Task: estimate the r²SCAN result for GeSi3C6 (Cm) (at 10 GPa).
Answer: softest optical mode frequency at q = 0 (negative if unstable) 160.6 cm-1

Q: What does GGA-PBEsol give for the iridium silicide Ir₂Si (P6̄2m)?
A: The density ρ is 16.58 g/cm³, the mean NN distance is 2.358 Å, the unit cell dimension a is 6.164 Å, the length of lattice vector c is 3.767 Å and the average Ir-site bond length (first coordination sphere) is 2.651 Å.
Measurements on Ir2Si (Pnma) find a density of 17.066 g/cm³ (X-ray).

Q: What does HSE give for Cd₂SiO₄ (Pbam)?
A: The formation energy from the elements is -1.70 eV atom⁻¹.

Q: What does rMS-RPBEl give for the sodium rhodium chloride NaRhCl₆ (R3̄)?
A: The mean density of states in a window of roughly ±0.2 eV centred on E_F is 1.474 states/eV per atom.

Q: What does GGA-PBEsol give for AgSbF₆ (R3̄) (under 12 GPa pressure) (remark: without LO-TO splitting)?
A: The highest-frequency Γ mode without LO–TO splitting is 650 cm-1.

Task: estimate the PET-MAD-S 1.6 (machine-learned potential) result for the cesium gold bromide Cs₃Au₂Br (P4/mmm).
Answer: average volume per atom 39.3 A^3/atom

Q: What does LDA give for Mg4ZnS5 (R3m)?
A: The formation energy from the elements is -1.32 eV atom⁻¹.

Task: estimate the LDA result for the rubidium lithium iridium iodide Rb₂LiIrI₆ (P3̄m1) (remark: doubtful).
Answer: hole eff. mass (directional harmonic avg.) 1.967 m_0

Q: What does HSE give for BeZn3S2Se2 (Cmm2) (+1% biaxial strain in the (001) plane)?
A: The theoretical bandgap is 3.25 eV.

Task: estimate the r²SCAN+rVV10 result for perovskite MgGeO₃ (Pnma) (remark: doubtful).
Answer: hole eff. mass (directional harmonic avg.) 1.796 m_0

Task: estimate the r²SCAN+D3(BJ)-ATM result for Mg2GeO4 (Imma) (remark: doubtful).
Answer: hole eff. mass (directional harmonic avg.) 3.234 m_0

Task: estimate the HISS+SOC result for the palladium selenide PdSe₅ (P2/m).
Answer: average volume per atom 22.0 A^3/atom